formula; space group; theory; result
Ca2HgBr6; C2/m; r2SCAN+rVV10; "⟨q_Bader⟩(Ca) 1.56 e; ⟨q_Bader⟩(Hg) 0.77 e; ⟨q_Bader⟩(Br) -0.65 e"
EuB2H6; C2/m; HSE06; theoretical electronic band gap 2.79 eV
CeNaS₄Si; P2₁/m; r²SCAN; "average atomic basin volume of sodium from Bader analysis 10.5 Å^3; average atomic basin volume of cerium from Bader analysis 20.2 Å^3; average atomic basin volume of silicon from Bader analysis 5.4 Å^3; average atomic basin volume of sulfur from Bader analysis 32.4 Å^3"
PH4At; P4/nmm; r2SCAN+rVV10; "nearest-neighbour P–H distance 1.41 Å; nearest-neighbour H–At distance 2.88 Å"
BaCa₃Rh; P1; r²SCAN; bulk resistivity times mean free path along the axis where the product is largest 57.9 ×10⁻¹⁶ Ω m²
Ru₂SnZr; P4/mmm; r²SCAN; "imaginary part of the dielectric constant due to interband transitions at 0.5 eV 45; imaginary part of the dielectric constant due to interband transitions at 0.75 eV 25; imaginary part of the dielectric constant due to interband transitions at 1 eV 19; imaginary part of the dielectric constant due to interband transitions at 1.25 eV 19; imaginary part of the dielectric constant due to interband transitions at 1.5 eV 20; imaginary part of the dielectric constant due to interband transitions at 2 eV 19"
Na₄Pb; I4/m; r²SCAN; "λ_dip (reflectance) 520 nm; reflectance R(λ_dip) 52 %"
PtAuSe4; C2/m; r2SCAN+rVV10; formation energy -0.20 eV/atom
CGe₃Ta₅; P6₃/mcm; r²SCAN; "imaginary part of the dielectric constant due to interband transitions at 0.5 eV 77; imaginary part of the dielectric constant due to interband transitions at 0.75 eV 49; imaginary part of the dielectric constant due to interband transitions at 1 eV 42; imaginary part of the dielectric constant due to interband transitions at 1.25 eV 35; imaginary part of the dielectric constant due to interband transitions at 1.5 eV 30; imaginary part of the dielectric constant due to interband transitions at 2 eV 22"
AlBi₂K₃; Ibam; r2SCAN shifted to the HSE06 gap with spin–orbit coupling; "real part of the refractive index for E ∥ a at 589 nm 2.99; RI at 589 nm (along b) 2.93; c-axis refractive index at 589 nm 3.74"
Ga₄MgNiO₈; R3m; r2SCAN+U; average electron effective mass 0.28 m_e
Ni₆Pt₅V; Immm; r²SCAN; "absolute local spin moment on V including SOC 1.11 μ_B; absolute local spin moment on Ni including SOC 0.59 μ_B; absolute local spin moment on Pt including SOC 0.24 μ_B; net spin magnetisation including spin-orbit coupling 3.16 μB per formula unit"